[vdW-DF-cx] tetragonal AlFeMnMo (space group P4mm, No. 99), Cu_Mn, sublattice concentration 1/8 (remark: doubtful: it includes the strain energy of another functional's geometry): substitution energy E_sub = 0.76 eV
[GAM] scheelite-type ScVO4 (space group I41/a), Cr substituting for V, 1 in 4: total magnetization of the cell = 0.999 Bohr magnetons, maximum spin magnetic moment on a single atom = 1.047 Bohr magnetons
[rev-vdW-DF2] titanium monoselenide, (11-20) surface slab, t ≈ 8 Å, outermost Se atoms replaced with S: calculated band gap = 0.00 eV
[TM] HfTa3V8 (space group P3m1), Bi substituting for Ta (next to 4 Ta and 12 V), 11.1% Bi: electronic density of states near the Fermi level (within about 0.4 eV) = 1.193 states/eV per atom
[DFT-LDA] tetragonal CaSi4Sr (space group I-4m2, No. 119): electronic density of states near the Fermi level (within about 0.4 eV) = 0.292 states/eV per atom
[r2SCAN meta-GGA] orthorhombic Pt3Ti5 (space group Cmmm, No. 65), neutral V_Pt (next to 4 Pt and 8 Ti), 32-atom supercell, Pt-rich conditions: E_form = 3.39 eV
[r²SCAN+SOC] rhombohedral InNZr2 (space group R-3m, No. 166), (11-20) facet, d_slab = 9.8 Å (remark: doubtful: it includes the strain energy of another functional's geometry): γ_surf = 1.64 J m-2
[r2SCAN meta-GGA] Y3Zr2N4 (space group P-3m1), neutral N vacancy (site 1 of 2), 36-atom cell: average outward displacement of the defect's nearest neighbors = 0.071 Å, maximum atomic displacement in the host lattice = 0.088 Å
[HISS] rhombohedral Cd3Mg2SSe4 (space group R3m, No. 160), (11-20) facet, d_slab = 8.4 Å (remark: doubtful: it includes the strain energy of another functional's geometry): γ_surf = 0.42 J m-2
[MACE-MPA-0 (machine-learned potential)] γ-molybdenum monocarbide (space group P-6m2, No. 187), Sn_Mo, sublattice concentration 1/18: substitution energy E_sub = 4.29 eV
[r²SCAN+rVV10] orthorhombic InMg2Rh3 (space group Cmmm, No. 65), neutral V_In, 54 atoms per supercell: electronic density of states near the Fermi level (within about 0.4 eV) = 0.568 states/eV per atom
[WC] BaNiGa2 (space group R-3m), (11-20) surface, 10.4 Å film (remark: doubtful: it includes the strain energy of another functional's geometry): γ_surf = 0.92 J m-2